Q: What does HSE06-D3(BJ)//r2SCAN+rVV10 give for the etch step (*O)2Si(OH)2 + HF(g) + H2O(g) → (*O)SiF(OH)2 + *OH + H2O(g) (HF breaking the Si-O back bond, with H2O as the proton's relay) on amorphous SiO2 with 4.1 OH per nm² (at a site where one Si atom starts bonded to O at 1.60, O at 1.63, O at 1.64, O at 1.64 Å, 1.45 nm² cell) (remark: not checked against measurements; a better way to the gas may need less; one patch of a glass that a learned potential made; one site of one small amorphous model; the surface is metastable, as it has a lower form)?
A: The E_des(product) is 0.62 eV.

Q: What does rev-vdW-DF2//r2SCAN+rVV10 give for the etch step (*N)2(*NH)SiBr + H2O(g) → (*N)2(*NH)Si(OH) + HBr(g) (H2O replacing Br) on β-Si3N4(0001) (NH2: 6.0 nm⁻², NH: 6.0 nm⁻²) (1.50 nm² surface cell) (remark: not checked against measurements; a better way to the gas may need less)?
A: The E_des of the gaseous product is 0.44 eV.